Computed values

With r2SCAN, we obtain for Mo<sub>2</sub>C in No. 60 (ζ-Fe<sub>2</sub>N type, a < c < b, (010)[100] shear, other stresses relaxed) a relative change in shear-plane spacing at 1.4% shear strain of 0.0 %, a relative change in shear-plane spacing at 3.5% shear strain of 0.0 %, a relative change in shear-plane spacing at 7% shear strain of 0.1 %, a relative change in shear-plane spacing at 10.5% shear strain of 0.2 % and a relative change in shear-plane spacing at 14% shear strain of 0.1 %. Calculations on Ru2Al3 in I4/mmm (Os2Al3-type structure, in shear on (110) along [1-10], other stresses relaxed) with r2SCAN yield a relative change in shear-plane spacing at 1.4% shear strain of 0.0 %, a relative change in shear-plane spacing at 3.5% shear strain of 0.1 %, a relative change in shear-plane spacing at 7% shear strain of 0.3 %, a relative change in shear-plane spacing at 10.5% shear strain of 0.6 %, a relative change in shear-plane spacing at 14% shear strain of 1.1 % and a relative change in shear-plane spacing at 17.5% shear strain of 1.6 %. Calculations on TiAl in No. 123 (L1_0 structure, equibiaxial tension in the (110) plane, stress-free along the normal) with r2SCAN yield an ε<sub>zz</sub> at ε<sub>xx</sub> = ε<sub>yy</sub> = 0.8% of -0.5 %, an ε<sub>zz</sub> at ε<sub>xx</sub> = ε<sub>yy</sub> = 2% of -1.3 % and an ε<sub>zz</sub> at ε<sub>xx</sub> = ε<sub>yy</sub> = 4% of -2.4 %. Calculations on NiGe in No. 62 (MnP-type phase, lattice parameters b < a < c, shear deformation in the (101)[010] system with relaxation of the other stresses) with r2SCAN (remark: the structure may change to another form before the highest stress) yield a relative change in shear-plane spacing at 11.4% shear strain of 0.6 %, a relative change in shear-plane spacing at 12.2% shear strain of 0.5 %, a relative change in shear-plane spacing at 14% shear strain of 0.1 %, a relative change in shear-plane spacing at 17.5% shear strain of -0.7 %, a relative change in shear-plane spacing at 19.9% shear strain of -1.4 % and a relative change in shear-plane spacing at 20.6% shear strain of -1.7 %. With r2SCAN, we obtain for NiAl<sub>3</sub> in No. 62 (cementite-type, c < a < b, (110) plane sheared toward [001], other stresses relaxed) a relative change in shear-plane spacing at 13.1% shear strain of 0.7 %. Calculations on AlAs in No. 216 (fully relaxed (110)[1-10] shear deformation) with r2SCAN yield a relative change in shear-plane spacing at 21% shear strain of -2.6 %, a relative change in shear-plane spacing at 24.5% shear strain of -3.5 %, a relative change in shear-plane spacing at 28% shear strain of -4.5 %, a relative change in shear-plane spacing at 31.5% shear strain of -5.5 %, a relative change in shear-plane spacing at 35% shear strain of -6.6 % and a relative change in shear-plane spacing at 38.5% shear strain of -7.9 %. With PBEsol, we obtain for Co in No. 194 (fully relaxed (0001)[2-1-10] shear deformation) a relative change in shear-plane spacing at 1.4% shear strain of 0.0 %, a relative change in shear-plane spacing at 3.5% shear strain of 0.1 %, a relative change in shear-plane spacing at 7% shear strain of 0.3 % and a relative change in shear-plane spacing at 10.5% shear strain of 0.7 %. With r²SCAN+rVV10, we obtain for MoS<sub>2</sub> in No. 194 (2H phase, sheared along [1-100] on (0001), remaining stresses zero) a relative change in shear-plane spacing at 5.7% shear strain of 0.6 %, a relative change in shear-plane spacing at 6.1% shear strain of 0.7 % and a relative change in shear-plane spacing at 7% shear strain of 0.8 %. Calculations on Fe in No. 229 (fully relaxed (123)[-1-11] shear deformation) with PBEsol yield a relative change in shear-plane spacing at 18.7% shear strain of 3.3 %, a relative change in shear-plane spacing at 21% shear strain of 3.6 % and a relative change in shear-plane spacing at 24.5% shear strain of 4.1 %. With r2SCAN, we obtain for Ge<sub>3</sub>N<sub>4</sub> in No. 176 (β-Si<sub>3</sub>N<sub>4</sub> type, pure shear stress on the (0001) plane in the [-12-10] direction) a relative change in shear-plane spacing at 21% shear strain of -2.0 %, a relative change in shear-plane spacing at 24.5% shear strain of -2.8 % and a relative change in shear-plane spacing at 24.9% shear strain of -3.0 %. Calculations on Sn in No. 141 (white-tin-type structure, (010)[100] shear, other stresses relaxed) with r2SCAN yield a relative change in shear-plane spacing at 1.4% shear strain of 0.0 %, a relative change in shear-plane spacing at 3.5% shear strain of 0.1 %, a relative change in shear-plane spacing at 7% shear strain of 0.5 %, a relative change in shear-plane spacing at 10.5% shear strain of 0.9 %, a relative change in shear-plane spacing at 12.2% shear strain of 1.2 % and a relative change in shear-plane spacing at 14% shear strain of 1.4 %. With r2SCAN, we obtain for BAs in No. 216 (fully relaxed (001)[110] shear deformation) a relative change in shear-plane spacing at 1.4% shear strain of 0.0 %, a relative change in shear-plane spacing at 3.5% shear strain of 0.1 %, a relative change in shear-plane spacing at 7% shear strain of 0.4 %, a relative change in shear-plane spacing at 10.5% shear strain of 1.0 %, a relative change in shear-plane spacing at 14% shear strain of 1.7 % and a relative change in shear-plane spacing at 17.5% shear strain of 2.6 %.